Computed values

InCs6Sb3 (P2_1/m) | r²SCAN+rVV10 | volume 45.1 Å³ per atom
Mo3BN5 (Cm) | r2SCAN meta-GGA | formation energy -0.67 eV per atom
VCu3O3 (P-31m) | r²SCAN+U | formation energy -1.19 eV per atom
NaV3O6 (P63/m) | HSE06 hybrid DFT | calculated band gap 0.00 eV
NiTh4N3 (Cmcm), (101) surface, no spin | r2SCAN meta-GGA | surface energy 1.18 J/m²
KBa3Sr4Ta2V6O24 (R-3m) | r2SCAN meta-GGA | largest atomic moment 0.96 μB | magnetisation 0.17 T | size of the spin polarisation at Fermi level 100 % | lead of parallel spins over the best other order 21.9 meV per magnetic atom
GaMnB (Pmmm) | r2SCAN meta-GGA | formation energy -0.23 eV per atom
Pd2Ni (Immm), (031) slab | r2SCAN meta-GGA | surface energy 1.57 J/m²
MnMoGe (Pnma) | r2SCAN meta-GGA | largest atomic moment 3.26 μB | magnetisation 0.00 T | size of the spin polarisation at Fermi level 0.00 % | lead of parallel spins over the best other order -112 meV per magnetic atom
Al22Mg7O40 (Cm) | r2SCAN meta-GGA | bulk modulus 203 GPa
SnZnAu3Fe3Mo (Immm) | r2SCAN meta-GGA (remark: the magnetic order is undecided) | largest atomic moment 2.95 μB | magnetisation 0.62 T | size of the spin polarisation at Fermi level 24 % | lead of parallel spins over the best other order 0.0 meV per magnetic atom
NiPd5 (P-3m1), double counting: fixed, bands: pbesol, kelvin: 600 | PBEsol+DMFT at 600 K with a fixed double counting, paramagnetic | paramagnet's gap by DMFT 0.0 eV | mass enhancement by DMFT 1.50 | electronic heat capacity coefficient γ by DMFT, per formula unit 50.3 mJ/(mol K²) | paramagnet's largest lasting local moment along one axis by DMFT 0.67 μB | largest instantaneous local moment along one axis by DMFT 1.09 μB
AgMo6C (Cm) | r2SCAN meta-GGA | volume 14.7 Å³ per atom
Bi4Pd3Mg3 (R3m), no spin | r²SCAN+rVV10 | formation energy -0.37 eV per atom
Rb2CaSc2Te5 (R3m) | r2SCAN meta-GGA | bulk modulus 32 GPa
Zn2Sb2S5 (P2) | r²SCAN+rVV10 | density 3.96 g/cm³ | energy above competing phases 73 meV/atom | cohesive energy 3.24 eV/atom
RhLiS2 (P-3m1), ion: Li, by: vacancy, directions: 1 | a learned potential (on structures that it relaxed and DFT didn't) | migration barrier for Li by vacancies along the easiest path, by a learned potential 0.53 eV
AlOs3Zr3Si2 (P-62m), (20-21) slab | r2SCAN meta-GGA | work function 4.21 eV
ReTi2LaBaKO9 (Cm) | r²SCAN+U | formation energy -2.98 eV per atom
GaCr2N MAX phase | r2SCAN meta-GGA | shear modulus 111 GPa | Young's modulus 268 GPa
PtCu2Si (Pmmn), compare: mixture | BEEF-vdW against the same mixture relaxed again | energy in BEEF-vdW above the mixture of its competing phases 52 meV per atom
CaCrO2 (P4/mmm) | the RPA on the spins' coupling (on r²SCAN+U's orbitals) | lead of parallel spins by the RPA -359 meV per magnetic atom
Co3O4 (Fd-3m) | r²SCAN+U | magnetic moment 0.00 μB per atom
Cu5O4F (P-1) | r2SCAN meta-GGA | density 5.92 g/cm³ | energy above competing phases 47 meV/atom | cohesive energy 4.02 eV/atom